{"compound": "Mo(acac)3 adsorbed on Mo(110) precovered with 8.0 CO per nm²", "system": "1.75 nm² cell, acac: acetylacetonate", "method": "rev-vdW-DF2", "length of the longest C-O bond within the adsorbed species [Å]": 1.40}
{"compound": "a-In–Ga–Zn–O with cation ratio In:Ga:Zn = 1:2:1", "system": "Ga atom (bonded to 4 O; 2.53 Å from the defect) at interstitial H (charge -1; as H on metal; nearest metals In at 1.7 Å, Ga at 2.5 Å, Ga at 3.1 Å, Ga at 3.1 Å and In at 3.2 Å)", "method": "LAK on r2SCAN geometries", "remark": "such values missed their lab check; a learned potential made the glass; usually not the lowest form at this charge", "C_Q (e²qQ/h) of ⁷¹Ga [MHz]": -18.8}
{"compound": "amorphous Ga-Zn-O with Ga:Zn = 1:5", "system": "O atom (neighbours Zn at 1.93 Å (which has 4 O), Zn at 1.93 Å (4 O), Zn at 1.93 Å (4 O); 3.76 Å from the defect) at an O vacancy holding one H (charge +1; as H on metal; the missing O was bonded to 1 Ga and 2 Zn; nearest metals Ga at 1.7 Å, Zn at 1.9 Å, Zn at 2.1 Å, Ga at 3.2 Å and Zn at 3.2 Å)", "method": "LAK on r2SCAN geometries", "remark": "such values missed their lab check; a learned potential made the glass", "¹⁷O quadrupole coupling C_Q (eQV_zz/h) [MHz]": 4.69, "η (EFG)": 0.63}
{"compound": "gas-phase negative ion formation via e⁻ + TaCl5(PH3) → TaCl4(PH3) + Cl⁻", "method": "CCSD(T)//ωB97X-D3(BJ)", "remark": "not checked against measurements", "thermochemical onset at 0 K [eV]": 0.12}
{"compound": "a-In–Ga–Zn–O with cation ratio In:Ga:Zn = 2:1:3", "system": "O atom (bonded to 1 In, 1 Ga and 2 Zn at 1.95 to 2.26 Å), defect-free quenched configuration #5", "method": "r²SCAN", "remark": "such values missed their lab check; a learned potential made the glass", "¹⁷O quadrupole coupling C_Q (eQV_zz/h) [MHz]": 2.40, "η (EFG)": 0.79}
{"compound": "3R-molybdenum disulfide", "system": "strontium on the molybdenum site", "method": "r2SCAN+rVV10 with HSE06 band edges", "remark": "a further charge may be stable", "most positive stable charge [e]": 0.00, "lower limit of the stable charge states [e]": -2}
{"compound": "InGaZnO4 (amorphous, quench rate = 3 K/ps)", "system": "O atom (bonded to 1 In, 1 Ga and 1 Zn at 1.84 to 2.16 Å), defect-free quenched configuration #6", "method": "HSE06 on r2SCAN geometries", "remark": "such values missed their lab check; a learned potential made the glass", "¹⁷O quadrupole coupling C_Q (eQV_zz/h) [MHz]": 5.60}
{"compound": "TaB2", "space_group": "P6/mmm", "system": "O trapped at a vacancy of Ta", "method": "r²SCAN", "remark": "not checked against measurements; the real crystal is probably full of vacancies, unlike this ideal one", "log10 of the vacancy concentration per host atom required to trap 50% of the O at 100 °C": -13.4, "log10 of the vacancy concentration per host atom required to trap 50% of the O at 400 °C": -7.8, "log10 of the vacancy concentration per host atom required to trap 50% of the O at 800 °C": -5.2}
{"compound": "the gas-phase addition Mo((CH3)3CN)2(N(CH3)2)2 + SiH4 → MoH(SiH3NC(CH3)3)((CH3)3CN)(N(CH3)2)2", "method": "r2SCAN-D4//ωB97X-D3(BJ)", "remark": "not checked against measurements", "enthalpy change from reactants to products at 298 K [kJ/mol]": 2.1}
{"compound": "α-cristobalite SiO2(101) surface with 4.9 single silanol groups per nm²", "system": "band of the torsion of OH bonded to Hf (one mode per cell) at the reacting site before the step O-Hf(C5H5)(NMe2)(OH)* + H2O → O-Hf(C5H5)(OH)2* + HNMe2 (earlier: HfCp(NMe2)3 binds at O-H and loses NMe2 as HNMe2, then H2O replaces the grafted group's NMe2 with OH, releasing HNMe2), supercell cross-section 1.6 nm²", "method": "PBEsol", "remark": "not checked against measurements; less sure, as it couples to atoms that were held", "IR band intensity per simulation cell (electric field along the surface normal) [km/mol]": 15}
{"compound": "amorphous Ga-Zn-O with Ga:Zn = 1:1", "system": "Ga atom (bonded to 4 O; 2.86 Å from the defect) at an O vacancy holding two H (charge 0; as two H on metals; the missing O was bonded to 2 Ga and 1 Zn; nearest metals Ga at 1.7 Å, Ga at 2.9 Å, Ga at 3.1 Å, Zn at 3.6 Å and Ga at 3.7 Å)", "method": "r²SCAN", "remark": "not checked against measurements; a learned potential made the glass; includes a lasting rearrangement of the glass; with the core hole its sign may differ", "Ga 1s BE shift (initial state only) vs. mean Ga BE of the defect-free film [eV]": 0.63, "initial-state Ga 1s core-level binding energy shift relative to the same atom in the defect-free structure [eV]": 0.22}
{"compound": "the reactant complex of the gas-phase abstraction Ru(EtCp)(dmpd) + F → Ru(cyclo[C(CH2CH2)CHCHCHCH])(dmpd) + HF", "system": "doublet; dmpd: 2,4-dimethylpentadienyl", "method": "ωB97X-D3(BJ)", "entropy relative to the separated reactants at 298 K and 1 bar [J/(mol K)]": -110.9, "r_Ru–F (extra reactant–reactant bond) [Å]": 1.96, "MBO of the extra Ru–F bond between the two reactants": 0.64, "Hirshfeld partial charge summed over the first reactant's atoms [e]": 0.36, "net spin population on the first reactant fragment": 0.91}
{"compound": "a-In–Ga–Zn–O with cation ratio In:Ga:Zn = 1:4:1", "system": "Ga atom (neighbours O at 1.81, 1.85, 1.86 and 1.89 Å; nearest metal In at 2.94 Å; 2.14 Å from the defect) at an O vacancy (charge +2; the missing O was bonded to 2 Ga and 1 Zn; nearest metals Ga at 2.1 Å, Ga at 2.4 Å, Ga at 2.8 Å, Ga at 3.0 Å and Zn at 3.2 Å)", "method": "LAK on r2SCAN geometries", "remark": "such values missed their lab check; a learned potential made the glass", "C_Q (e²qQ/h) of ⁷¹Ga [MHz]": 5.3, "η (EFG)": 0.16}
{"compound": "cuprite cuprous oxide", "system": "interstitial hydrogen, total magnetic moment 1 μB for q = 0 and 0 μB for q = -1, metastable configuration at q = 0", "method": "DD-r2SCAN", "remark": "such values missed their lab check", "E_em^vert (e⁻ capture, initial q = 0) [eV]": 0.88, "Franck-Condon photoionization energy for hole release from charge 0 [eV]": 1.26}
{"compound": "SiH2SiH2 on the Si-terminated (110) surface of Mo3Si precovered with 17.7 F/nm²", "system": "cell cross-section 1.35 nm^2", "method": "rev-vdW-DF2", "remark": "this method missed its lab check on clean surfaces; the surface itself rearranges; only a state on top of the layer, and a chemisorbed one may have been missed", "reaction energy of formation from gaseous SiH4 and gaseous H2 [eV]": 1.76}
{"compound": "transition state of the gas-phase ligand exchange MoCp2Cl2 + AlH3 → MoHCpCl2 + AlH2Cp", "system": "triplet pathway, step 2 of 2", "method": "ωB97X-D3(BJ)", "separation of the aluminum and carbon atoms between which the reaction forms a bond [Å]": 2.08, "MBO(Al–C) for the bond formed during the reaction": 1.30}
{"compound": "BAs:Sn (F-43m, [Sn] = 1.1×10²¹ cm⁻³, 3.12% of the B sublattice)", "system": "neutral dopants in a periodic supercell, undoped r2SCAN lattice parameters, without SOC", "method": "HSE06 on r2SCAN geometries", "remark": "this method missed its lab check", "m*_opt (undoped host, rigid bands, same electron concentration) [m_e]": 0.368, "unscreened plasma energy of the undoped host in the rigid-band approximation at the same electron concentration [eV]": 2.07}
{"compound": "one Cl atom on free-standing monolayer 1H-WS2 with one S vacancy in the upper face", "system": "at the transition state for passing through", "method": "RPBE-D3(0) on r2SCAN+rVV10 geometries", "remark": "bonds of the sheet break open", "net spin magnetisation [μB]": 1}
{"compound": "Nb_5 on hydroxylated m-HfO2(-111) (2.3 terminal and 2.3 bridging OH groups per nm²)", "system": "lowest-energy flat-lying configuration", "method": "r2SCAN+rVV10", "remark": "the flat form isn't level", "shortest Nb-Nb distance in the cluster [Å]": 2.25, "d_min(O_surf) [Å]": 2.17, "total Bader charge of the cluster [e]": 1.08, "sum of the Hirshfeld spin moments of the cluster atoms [μB]": 1.1, "adhesion energy of the cluster to the support, without cluster relaxation energy (positive = attractive) [eV]": 7.25}
{"compound": "AlN (aluminum nitride)", "system": "complex of titanium on the aluminum site and hafnium on the aluminum site, charge -1, spin 3/2, about C1 symmetry, nucleus: Al with 4 N at 1.82 to 1.91 Å, 3.18 Å from the atom with the most spin", "method": "HSE06", "remark": "the ground state is unsure", "²⁷Al quadrupolar coupling constant [MHz]": -4.59, "quadrupole asymmetry parameter": 0.69, "atomic spin population (Voronoi partitioning) [electrons]": 0.012, "atomic s spin population ρ_s (PAW sphere) [electrons]": 0.004, "PAW-sphere p spin population of the atom [electrons]": 0.005, "N_d↑ − N_d↓ in the atom's PAW sphere [electrons]": 0.001}
{"compound": "aqueous etching reaction in which HF acts with H3PO4 to split the Si–N bond of Si(NH2)3-N(SiH3)2 (a model cluster for Si3N4)", "system": "3 more waters included explicitly, 1 mol dm⁻³ etchant with its components already associated, proceeds associatively", "method": "ωB97M-V/SMD//B3LYP-D4", "remark": "this method missed its lab check", "Gibbs energy of the eighth transition state relative to the separated reactants (Si-F forms, 25 °C) [kJ/mol]": -42.7, "Gibbs energy of the eighth intermediate relative to the separated reactants (adduct, 25 °C) [kJ/mol]": -134.9, "Gibbs energy of the ninth transition state relative to the separated reactants (H transfer, 25 °C) [kJ/mol]": -79.7, "Gibbs energy of the ninth intermediate relative to the separated reactants (adduct, 25 °C) [kJ/mol]": -83.7, "Gibbs energy of the tenth transition state relative to the separated reactants (Si-N breaks, 25 °C) [kJ/mol]": -66.9}
{"compound": "amorphous Ga-Zn oxide (Ga:Zn = 5:1)", "system": "O atom (bonded to 3 Ga; 3.23 Å from the defect) at an O vacancy holding one H (charge -1; as H on metal; the missing O was bonded to 2 Ga and 2 Zn; nearest metals Zn at 1.6 Å, Ga at 1.8 Å, Ga at 2.1 Å, Zn at 2.2 Å and Ga at 3.2 Å)", "method": "r²SCAN", "remark": "such values missed their lab check; a learned potential made the glass; metals trap two of the electrons; the sign means little, as η is near 1", "¹⁷O quadrupole coupling C_Q (eQV_zz/h) [MHz]": -3.77, "η (EFG)": 0.97}
{"compound": "HfZrO4 (HZO)", "space_group": "Pc, #7", "system": "complex of interstitial hydrogen and titanium on the hafnium site, polar orthorhombic phase, Hf and Zr in alternate (001) planes, charge -3, C1 symmetry, local vibrational mode: the highest of 3", "method": "RPBE at r2SCAN's lattice", "harmonic wavenumber [1/cm]": 1534}
{"compound": "OH⁻-induced cleavage of the Si-C bond of SiF3-CH2Cl in water (cluster model of an as-deposited or plasma-treated low-k film)", "system": "1 M etchant, 3 more waters treated explicitly, associative channel", "method": "B3LYP-D4/C-PCM", "remark": "this method missed its lab check", "free-energy increase ΔG at 25 °C between the two states identified by ωB97M-V as setting the barrier [kJ/mol]": 139.7}